Calculated properties

According to HSE06 hybrid DFT, a substitutional tin impurity at the hafnium site next to a substitutional barium impurity at the hafnium site in monoclinic hafnium oxide (charge -1, spin 1/2, about C1 symmetry, nucleus: Hf with 7 O at 2.02 to 2.32 Å, 2.11 Å from the atom with the most spin) has a net spin within the atom's Voronoi cell of -0.001 electrons and a d contribution to the site's PAW-sphere spin magnetisation of -0.001 electrons. At the PBEsol on HSE06 geometries level, oxygen at an interstitial site next to a substitutional sulfur impurity at the carbon site in 4H-silicon carbide (4H polytype, charge +1, spin 1/2, on the quasi-cubic site of C, about C1 symmetry, nucleus: Si with 4 C at 1.80 to 1.89 Å, 1.8 Å from the atom with the most spin) (remark: this charge is never the stable one) shows a net spin within the atom's Voronoi cell of 0.025 electrons.